Simulation summary

Compound; Space group; Functional; Result
Ti6NbNi5; Cmmm; DFT (r2SCAN); "Ti 3d orbital occupancy per atom 2.9; Ti 3d-band center vs. E_F (occupied states) -2.08 eV; Nb 4d orbital occupancy per atom 4.8; Nb 4d-band center vs. E_F (occupied states) -1.73 eV; Ni 3d orbital occupancy per atom 8.8; Ni 3d-band center vs. E_F (occupied states) -2.55 eV"
TiPd15Sn4; P4/mmm; DFT (r2SCAN); "Sn 5p orbital occupancy per atom 2.4; Sn 5p-band center vs. E_F (occupied states) -4.39 eV"
Cs4CdP2; R-3m; r2SCAN+rVV10; "Cs 5p orbital occupancy per atom 6.0; occupied Cs 5p band center relative to the valence band maximum -9.56 eV; Cd 4d orbital occupancy per atom 9.9; occupied Cd 4d band center relative to the valence band maximum -8.55 eV; P 3p orbital occupancy per atom 4.7; occupied P 3p band center relative to the valence band maximum -0.81 eV"
trigonal GeSiO₄; P3₁21; DFT (r2SCAN); "O 2p orbital occupancy per atom 5.1; occupied O 2p band center relative to the valence band maximum -2.27 eV"
monoclinic PtLi₄GeO₆; C2; DFT (r2SCAN); "Pt 5d orbital occupancy per atom 7.7; occupied Pt 5d band center relative to the valence band maximum -3.53 eV; Ge 4s orbital occupancy per atom 0.6; occupied Ge 4s band center relative to the valence band maximum -7.64 eV; Ge 4p orbital occupancy per atom 0.9; occupied Ge 4p band center relative to the valence band maximum -5.20 eV"
tetragonal Al₁₇Fe₄Yb₅Si₆; P4/mmm; DFT (r2SCAN); "Yb 5d orbital occupancy per atom 2.4; Yb 5d-band center vs. E_F (occupied states) -3.52 eV; Yb 4f orbital occupancy per atom 13.7; Yb 4f-band center vs. E_F (occupied states) -0.52 eV; Fe 3d orbital occupancy per atom 7.2; Fe 3d-band center vs. E_F (occupied states) -1.98 eV"
monoclinic ZnBaTeO₅; C2/c; DFT (r2SCAN); "Te 5p orbital occupancy per atom 1.2; occupied Te 5p band center relative to the valence band maximum -5.42 eV; O 2p orbital occupancy per atom 5.2; occupied O 2p band center relative to the valence band maximum -2.20 eV"
Eu4PdPt3; Pmm2; DFT (r2SCAN); "Pt 5d orbital occupancy per atom 9.1; Pt 5d-band center vs. E_F (occupied states) -2.84 eV"
orthorhombic InPd₂Y₆; Immm; DFT (r2SCAN); "In 5p orbital occupancy per atom 2.6; In 5p-band center vs. E_F (occupied states) -1.78 eV"
monoclinic C₁₆H₁₆BrNO; P2₁; r2SCAN+rVV10; "N 2p orbital occupancy per atom 3.7; occupied N 2p band center relative to the valence band maximum -6.02 eV; Br 4p orbital occupancy per atom 5.0; occupied Br 4p band center relative to the valence band maximum -2.36 eV"
rhombohedral Be₂LaRbF₈; R3̄; DFT (r2SCAN); "F 2p orbital occupancy per atom 5.6; occupied F 2p band center relative to the valence band maximum -2.10 eV"
tetragonal La₄GeSb₂; I4̄2d; r2SCAN+rVV10; "Ge 4p orbital occupancy per atom 3.0; Ge 4p-band center vs. E_F (occupied states) -1.59 eV; Sb 5s orbital occupancy per atom 1.5; Sb 5s-band center vs. E_F (occupied states) -9.29 eV; Sb 5p orbital occupancy per atom 3.6; Sb 5p-band center vs. E_F (occupied states) -2.56 eV"
monoclinic Hf₅Sb; C2/m; DFT (r2SCAN); "Hf 5d orbital occupancy per atom 3.1; Hf 5d-band center vs. E_F (occupied states) -1.65 eV; Sb 5s orbital occupancy per atom 1.4; Sb 5s-band center vs. E_F (occupied states) -10.55 eV; Sb 5p orbital occupancy per atom 3.6; Sb 5p-band center vs. E_F (occupied states) -3.96 eV"
orthorhombic Rh₂Y₃Ge₃; Cmcm; DFT (r2SCAN); "Ge 4p orbital occupancy per atom 3.0; Ge 4p-band center vs. E_F (occupied states) -2.84 eV"
hexagonal PbCuPr; P6₃/mmc; DFT (r2SCAN); "Pb 6p orbital occupancy per atom 3.3; Pb 6p-band center vs. E_F (occupied states) -2.21 eV"
triclinic C₁₃H₁₃CuKN₂O₃S; P1̄; r2SCAN+rVV10; "O 2p orbital occupancy per atom 4.7; occupied O 2p band center relative to the valence band maximum -3.94 eV; N 2p orbital occupancy per atom 3.7; occupied N 2p band center relative to the valence band maximum -4.50 eV; H 1s orbital occupancy per atom 0.7; occupied H 1s band center relative to the valence band maximum -5.48 eV"
tetragonal Ru₂SrGeP; I4mm; DFT (r2SCAN); "P 3p orbital occupancy per atom 3.5; P 3p-band center vs. E_F (occupied states) -4.45 eV"
tetragonal Bi₂GdO₄At; P4/mmm; DFT (r2SCAN); "Gd 5d orbital occupancy per atom 1.1; occupied Gd 5d band center relative to the valence band maximum -3.85 eV; Gd 4f orbital occupancy per atom 7.1; occupied Gd 4f band center relative to the valence band maximum -3.47 eV; Bi 6s orbital occupancy per atom 1.7; occupied Bi 6s band center relative to the valence band maximum -9.32 eV"
orthorhombic Pd₃Ti₂; Cmcm; DFT (r2SCAN); "Ti 3d orbital occupancy per atom 2.7; Ti 3d-band center vs. E_F (occupied states) -2.23 eV; Pd 4d orbital occupancy per atom 9.2; Pd 4d-band center vs. E_F (occupied states) -3.71 eV"
AuNb2S4; P3m1; r2SCAN+rVV10; "Au 5d orbital occupancy per atom 9.6; Au 5d-band center vs. E_F (occupied states) -3.83 eV; Nb 4d orbital occupancy per atom 4.1; Nb 4d-band center vs. E_F (occupied states) -3.08 eV; S 3p orbital occupancy per atom 4.4; S 3p-band center vs. E_F (occupied states) -3.76 eV"
hexagonal RuCo₂WP₄; P6̄m2; DFT (r2SCAN); "W 5d orbital occupancy per atom 5.2; W 5d-band center vs. E_F (occupied states) -3.72 eV; Co 3d orbital occupancy per atom 8.0; Co 3d-band center vs. E_F (occupied states) -2.43 eV; Ru 4d orbital occupancy per atom 7.3; Ru 4d-band center vs. E_F (occupied states) -3.52 eV"
TiNi3-type Pd₃Th; -; DFT (r2SCAN); "Th 6d orbital occupancy per atom 2.7; Th 6d-band center vs. E_F (occupied states) -3.76 eV; Th 5f orbital occupancy per atom 0.6; Th 5f-band center vs. E_F (occupied states) -3.29 eV; Pd 4d orbital occupancy per atom 9.2; Pd 4d-band center vs. E_F (occupied states) -3.77 eV"
tetragonal Mn₂LuSi₂; I4/mmm; DFT (r2SCAN); "Si 3p orbital occupancy per atom 3.1; Si 3p-band center vs. E_F (occupied states) -3.51 eV"
orthorhombic Bi₂PtSrBa₃; Immm; r2SCAN+rVV10; "Ba 5p orbital occupancy per atom 6.0; occupied Ba 5p band center relative to the valence band maximum -13.63 eV; Pt 5d orbital occupancy per atom 9.5; occupied Pt 5d band center relative to the valence band maximum -2.91 eV; Bi 6s orbital occupancy per atom 1.9; occupied Bi 6s band center relative to the valence band maximum -9.31 eV"